bare 4H-SiC(112̄0), Cl atom (in BCl2; bonded to B, and to Si of the surface) of reacted BCl3 (split into BCl2 (on C and Si) and Cl (on Si)), coverage 0.93 per nm²
functional: r2SCAN+rVV10
remark: other products may be lower
bond length Cl-B: 1.84 Å
bond length Cl-Si (to the surface): 2.33 Å
height above the adsorbate-free surface's top heavy atom: 1.8 Å